Within PBE0-D3(BJ)//ωB97X-D3(BJ), the gas-phase dissociative ionization e⁻ + Se(NH2)(OiPr) → Se(OiPr) + NH2⁺ + 2 e⁻ (remark: not checked against measurements) is found to have a thermodynamic energy threshold E_thr at 0 K of 13.62 eV. the gas-phase ion-pair formation e⁻ + SiH2(NHMe2) → SiH(NHMe2)⁺ + H⁻ + e⁻ was studied in B2GP-PLYP-D3(BJ)//ωB97X-D3(BJ) (remark: not checked against measurements), where its thermodynamic energy threshold E_thr at 0 K equals 8.72 eV. Within ωB97M-V//ωB97X-D3(BJ), Ga⁻ production from gas-phase GaI by electron attachment with I atom loss (remark: not checked against measurements; an atom's spin-orbit lowering may be too small) is found to have a thermodynamic energy threshold E_thr at 0 K of 3.17 eV. Within CCSD(T)//ωB97X-D3(BJ), the gas-phase dissociative ionization e⁻ + LaF3 → LaF2⁺ + F + 2 e⁻ (remark: not checked against measurements) is found to have a thermodynamic energy threshold E_thr at 0 K of 12.29 eV. Within PBE0-D3(BJ)//ωB97X-D3(BJ), the InH₂⁺ + NH₂ + 2e⁻ channel in electron ionization of gas-phase InH₂(NH₂) (remark: not checked against measurements) is found to have a thermodynamic energy threshold E_thr at 0 K of 9.86 eV. the gas-phase dissociative electron attachment e⁻ + Ga(tBu)3 → Ga(tBu)2⁻ + tBu was studied in PBE0-D3(BJ)//ωB97X-D3(BJ) (remark: not checked against measurements), where its thermodynamic energy threshold E_thr at 0 K equals 1.27 eV. the gas-phase ion-pair formation e⁻ + GeF4(PMe3) → GeF3(PMe3)⁺ (as loosely held pieces) + F⁻ + e⁻ was studied in PBE0-D3(BJ)//ωB97X-D3(BJ) (remark: not checked against measurements), where its thermodynamic energy threshold E_thr at 0 K equals 7.16 eV. electron-impact ion-pair formation from gas-phase SiCl₃ giving SiCl₂⁺ and Cl⁻ was studied in ωB97M-V//ωB97X-D3(BJ) (remark: not checked against measurements), where its thermodynamic energy threshold E_thr at 0 K equals 8.74 eV. the ionizing collision of an electron with a free CuF(OH) molecule producing Cu(OH) + F⁺ + 2e was studied in CCSD(T)//ωB97X-D3(BJ) (remark: not checked against measurements), where its thermodynamic energy threshold E_thr at 0 K equals 21.13 eV. Within PBE0-D3(BJ)//ωB97X-D3(BJ), the gas-phase dissociative electron attachment e⁻ + AuMe → Au⁻ + CH3 (remark: not checked against measurements) is found to have a thermodynamic energy threshold E_thr at 0 K of 0.51 eV. Within ωB97M-V//ωB97X-D3(BJ), the gas-phase ion-pair formation e⁻ + Co(CO)(NO)(CNMe) → Co(CO)(CNMe)⁺ + NO⁻ + e⁻ (CNMe: methyl isocyanide) (remark: not checked against measurements; spin-contaminated) is found to have a thermodynamic energy threshold E_thr at 0 K of 7.06 eV. the gas-phase ion-pair formation e⁻ + VO(OMe)3 → VO(OMe)2⁻ + OCH3⁺ (rearranged) + e⁻ was studied in PBE0-D3(BJ)//ωB97X-D3(BJ) (remark: not checked against measurements), where its thermodynamic energy threshold E_thr at 0 K equals 9.63 eV. the gas-phase dissociative electron attachment e⁻ + AlCl2(AsH3) → AlCl(AsH3)⁻ + Cl was studied in r²SCAN-D4//ωB97X-D3(BJ) (remark: not checked against measurements), where its thermodynamic energy threshold E_thr at 0 K equals 3.15 eV. Within B2GP-PLYP-D3(BJ)//ωB97X-D3(BJ), the gas-phase ion-pair formation e⁻ + Rh(MeCp)(C2H4)2 → Rh(MeCp)(C2H4)⁻ + C2H4⁺ + e⁻ (remark: not checked against measurements) is found to have a thermodynamic energy threshold E_thr at 0 K of 11.27 eV. Within PBE0-D3(BJ)//ωB97X-D3(BJ), dissociative electron attachment to gas-phase ReF₅ yielding ReF₄⁻ + F (remark: not checked against measurements; a ground state's spin is unsure) is found to have a thermodynamic energy threshold E_thr at 0 K of 1.09 eV. the gas-phase ion-pair formation e⁻ + SiMe2(NEt2) → SiMe2⁻ + NEt2⁺ (rearranged) + e⁻ was studied in ωB97M-V//ωB97X-D3(BJ) (remark: not checked against measurements), where its thermodynamic energy threshold E_thr at 0 K equals 7.51 eV. Within B2GP-PLYP-D3(BJ)//ωB97X-D3(BJ), dissociative electron attachment to gas-phase ZnF₂ yielding F⁻ and ZnF (remark: not checked against measurements) is found to have a thermodynamic energy threshold E_thr at 0 K of 1.73 eV. the gas-phase dissociative electron attachment e⁻ + CuF(dmap) → CuF⁻ + dmap (dmap: 1-dimethylamino-2-propoxo) was studied in PBE0-D3(BJ)//ωB97X-D3(BJ) (remark: not checked against measurements), where its thermodynamic energy threshold E_thr at 0 K equals 2.07 eV. the gas-phase EI fragmentation CF₃OCHF₂ + e⁻ → [CHF₂OCF₂]⁺ + F + 2e⁻ (parent molecule: difluoromethyl trifluoromethyl ether) was studied in B2GP-PLYP-D3(BJ)//ωB97X-D3(BJ) (remark: this method's mean absolute error is over its lab check's limit), where its thermodynamic energy threshold E_thr at 0 K equals 13.12 eV. the gas-phase dissociative ionization e⁻ + GeEtCl → GeEt⁺ + Cl + 2 e⁻ was studied in CCSD(T)//ωB97X-D3(BJ) (remark: not checked against measurements), where its thermodynamic energy threshold E_thr at 0 K equals 11.01 eV. dissociative electron attachment to gas-phase GaClBr yielding Cl⁻ and GaBr was studied in r²SCAN-D4//ωB97X-D3(BJ) (remark: not checked against measurements), where its thermodynamic energy threshold E_thr at 0 K equals -1.27 eV. Within PBE0-D3(BJ)//ωB97X-D3(BJ), the gas-phase dissociative ionization e⁻ + GeCl3(OiPr) → GeCl3⁺ + OiPr + 2 e⁻ (remark: not checked against measurements) is found to have a thermodynamic energy threshold E_thr at 0 K of 12.04 eV. Within B2GP-PLYP-D3(BJ)//ωB97X-D3(BJ), the gas-phase dissociative ionization e⁻ + Mo(EtCp)(CO)2 → Mo(EtCp)(CO) + CO⁺ + 2 e⁻ (remark: not checked against measurements; spin-contaminated) is found to have a thermodynamic energy threshold E_thr at 0 K of 16.23 eV. Within r²SCAN-D4//ωB97X-D3(BJ), the gas-phase dissociative ionization e⁻ + Si(allyl)F3 → SiF3⁺ + allyl + 2 e⁻ (remark: not checked against measurements) is found to have a thermodynamic energy threshold E_thr at 0 K of 12.47 eV.